Simulation summary

PBEsol gives Al3Ga2NP4 (P1) (remark: doubtful) an average electron effective mass of 0.32 m_e.
MS0 predicts that Rb2Tl3AgO2S (Pmm2) (remark: doubtful: the gap is so narrow that the bands may be inverted) has an average electron effective mass of 0.56 m_e.
OFR2 gives SrCaSb2O2Se3 (Cm) an average electron effective mass of 0.34 m_e.
PBEsol predicts that Sr2Pb4TeSe5 (C2) (remark: doubtful) has an average electron effective mass of 0.20 m_e.
r²SCAN gives AgHgSCl (Pmma) an average electron effective mass of 0.36 m_e.
AM05 predicts that MgCuAgTiS4 (I-4) has an average electron effective mass of 0.93 m_e.
PBEsol predicts that Fe4Sb4Se3S (P1) has an average electron effective mass of 0.86 m_e.
r²SCAN predicts that Cd5HgS3TeSe2 (Cm) has an average electron effective mass of 0.09 m_e.
vdW-DF2 gives Pb4GeTe5 (I4) an average electron effective mass of 0.28 m_e.
SOGGA gives RbLiSnF6 (P312) an average electron effective mass of 0.75 m_e.
LDA predicts that InGaSe2 (P3m1) (remark: doubtful: the gap is so narrow that the bands may be inverted) has an average electron effective mass of 0.07 m_e.
PBEsol gives SrMgZn2F8 (Cmmm) an average electron effective mass of 0.51 m_e.